First-principles data

Mo4Cu3 (Fmmm) by EAM (force field) (remark: doubtful: it relaxed to a cell whose proportions differ from the given one's by over 8%) → lowest optical-branch frequency at the BZ center (negative for an imaginary mode) 41.37 1/cm
Cu2InSn (Amm2) by PBEsol → lowest optical-branch frequency at the BZ center (negative for an imaginary mode) 84.54 1/cm
IrCoCu2Al6 (P3m1) by PET-OMat-S (machine-learned potential) → lowest optical-branch frequency at the BZ center (negative for an imaginary mode) 85.89 1/cm
anatase TiO2, (001) plane strained biaxially by -3%, remaining dimensions unchanged by PBEsol → lowest optical-branch frequency at the BZ center (negative for an imaginary mode) 106.0 1/cm, average ε∞ 6.575, orientationally averaged refractive index in the long-wavelength limit 2.564, extraordinary minus ordinary refractive index -0.150 [experiment: unstrained TiO2 (anatase, I41/amd): electronic permittivity 6.25 (at 600 nm), refractive index 2.5 (visible light, approximate average value), size of the birefringence 0.0732 (at 589 nm, 298 K)]
W2AlPt (Pmmm) by MACE-MPA-0 (machine-learned potential) → lowest optical-branch frequency at the BZ center (negative for an imaginary mode) 42.21 1/cm
ScPtCuIn (F-43m) by PET-OMat-S (machine-learned potential) → lowest optical-branch frequency at the BZ center (negative for an imaginary mode) 68.94 1/cm
BaPbCoGe2 (I4mm) by SevenNet-l3i5 (machine-learned potential) → lowest optical-branch frequency at the BZ center (negative for an imaginary mode) 55.61 1/cm
WRu5Al4 (P4/mmm) by PET-OMAD-S (machine-learned potential) → lowest optical-branch frequency at the BZ center (negative for an imaginary mode) 72.07 1/cm
RaSiCl6 (R-3) by PBEsol → lowest optical-branch frequency at the BZ center (negative for an imaginary mode) 42.30 1/cm
Ta2Pt (I4/mcm) by PET-OMat-S (machine-learned potential) → lowest optical-branch frequency at the BZ center (negative for an imaginary mode) 73.00 1/cm
cubic Laves phase ZrCr2 by PBEsol → lowest optical-branch frequency at the BZ center (negative for an imaginary mode) 188.5 1/cm
TiIrGe (P-62m) by PBEsol → lowest optical-branch frequency at the BZ center (negative for an imaginary mode) -68.58 1/cm
CH3SiNO (Pnma), external pressure of 2 GPa by HSE06+D3(BJ) → lowest optical-branch frequency at the BZ center (negative for an imaginary mode) 64.40 1/cm
HfFeCoIn (F-43m) by r2SCAN → lowest optical-branch frequency at the BZ center (negative for an imaginary mode) 174.1 1/cm
In2Ga3P4Sb (Cm) by PET-MAD-S 1.6 (machine-learned potential) → lowest optical-branch frequency at the BZ center (negative for an imaginary mode) 56.01 1/cm
YAgAl (Pnma) by PET-OMat-S (machine-learned potential) → lowest optical-branch frequency at the BZ center (negative for an imaginary mode) 59.88 1/cm
CuMn2Se4 (C2/m) by MACE-MPA-0 (machine-learned potential) → lowest optical-branch frequency at the BZ center (negative for an imaginary mode) 48.80 1/cm
SrSnSe2 (Cm) by MACE-MPA-0 (machine-learned potential) → lowest optical-branch frequency at the BZ center (negative for an imaginary mode) -36.55 1/cm
NaCu2InTiSe4 (P-42m) by PET-OMat-S (machine-learned potential) → lowest optical-branch frequency at the BZ center (negative for an imaginary mode) 53.69 1/cm
Cu2TiN2 (P-3m1) by SevenNet-0 (machine-learned potential) → lowest optical-branch frequency at the BZ center (negative for an imaginary mode) -104.4 1/cm
MgLuCu2 (Cmcm) by HSE06 → lowest optical-branch frequency at the BZ center (negative for an imaginary mode) 52.86 1/cm
Ti3Fe2Ag (P4/mmm) by PET-OMat-S (machine-learned potential) → lowest optical-branch frequency at the BZ center (negative for an imaginary mode) 71.02 1/cm
FeCo9Pt2 (P3m1) by PBEsol → lowest optical-branch frequency at the BZ center (negative for an imaginary mode) 19.54 1/cm
Au6In (R-3) by PBEsol → lowest optical-branch frequency at the BZ center (negative for an imaginary mode) 19.68 1/cm
MgPd3Cu2 (P-3m1) by PBEsol → lowest optical-branch frequency at the BZ center (negative for an imaginary mode) 96.62 1/cm, reflectivity R(λ = 589 nm) 63.90 %, index of refraction n for 589 nm light 2.260, Im(ñ) at 589 nm 3.797, Im(ñ) at 193 nm 1.421
Mg6SnAl (P4/mmm) by PBEsol → lowest optical-branch frequency at the BZ center (negative for an imaginary mode) 86.10 1/cm
Sc3Al3WO12 (R3) by CHGNet 0.3.0+D3(BJ) (machine-learned potential) → lowest optical-branch frequency at the BZ center (negative for an imaginary mode) 85.54 1/cm
MgHf2N (R3m) by MACE-MPA-0 (machine-learned potential) → lowest optical-branch frequency at the BZ center (negative for an imaginary mode) 83.57 1/cm
C2N2S3 (Pnma) by r²SCAN+D3(BJ) → lowest optical-branch frequency at the BZ center (negative for an imaginary mode) 45.56 1/cm
RhNi7 (Fm-3m) by LDA → lowest optical-branch frequency at the BZ center (negative for an imaginary mode) 131.5 1/cm
InAl4N2As3 (R3m) by SevenNet-0 (machine-learned potential) → lowest optical-branch frequency at the BZ center (negative for an imaginary mode) 41.80 1/cm
Ir3Se2Te4 (C2/m) by PET-OMat-S (machine-learned potential) → lowest optical-branch frequency at the BZ center (negative for an imaginary mode) 59.19 1/cm